elementary step CH2CNCH* → CH2CN* + CH* on CoSi2(110) with mixed Co/Si termination by RPBE//rev-vdW-DF2 (remark: not checked against measurements) => reaction energy for separately adsorbed reactants and products -0.16 eV
H-covered Si(110) with one adatom bound to each topmost Si, etch step (*Si)(*SiH)2SiH + F(g) → (*Si)(*SiH)2Si• + HF(g) (F• taking H), 1.25 nm² cell by HSE06-D3(BJ)//r2SCAN+rVV10 with a ωB97M-V cluster correction (remark: not checked against measurements) => E(separated products) − E(separated reactants) -2.41 eV, energy of the adsorbed products relative to the separated reactants -2.53 eV, desorption energy E_des of the volatile product 0.12 eV
the reaction cyclo[CCCHCHCHCH]* → CCHCHCHCHC* on Si-terminated Mo5Si3(110) by rev-vdW-DF2 (remark: not checked against measurements) => reaction energy for separately adsorbed reactants and products 0.61 eV
α-cristobalite SiO2(101) with 4.9 single silanols per nm², reaction O-Mn(C5H5)* + H2 → O-MnH* + CpH (co-reactant's ligand exchange; following O-H* + MnCp2 → O-Mn(C5H5)* + CpH; the grafted Mn is bonded to one O and one OH of the surface), 1.63 nm² cell by r2SCAN+rVV10 (remark: not checked against measurements; a second program differs on some of this step's energies; the reference surface isn't in its lowest form; the reference surface relaxed to a lower form) => energy of reaction between isolated reactants and isolated products 1.20 eV, reaction energy ΔE, separated reactants → adsorbed products (before desorption) 0.41 eV, desorption energy E_des (gaseous product) 0.78 eV
the reaction Hf(NH3)Br3* → Hf(NH2)Br3* + H* on Hf/N-terminated HfN(100) by r2SCAN+rVV10//rev-vdW-DF2 (remark: this method puts whole depositions too far uphill) => reaction energy for separately adsorbed reactants and products -1.97 eV
the reaction Ni(NO)* → Ni* + NO* on Al-terminated NiAl(100) by RPBE//rev-vdW-DF2 (remark: this method puts whole depositions too far uphill) => reaction energy for separately adsorbed reactants and products -0.89 eV
conversion of surface-bound cyclo[CH2CH2CHCHCH2CHCHCH] to cyclo[CCH2CH2CHCHCHCH2CH] by O adatoms, with OH* as co-product, on Ir(100) by rev-vdW-DF2 (remark: not checked against measurements) => reaction energy for separately adsorbed reactants and products -0.15 eV
Mo(NH)Br4* → Mo(HBr)NBr3* on the Mo/N-terminated β-Mo2N(001) surface by r2SCAN+rVV10//rev-vdW-DF2 (remark: this method puts whole depositions too far uphill) => reaction energy for separately adsorbed reactants and products 1.38 eV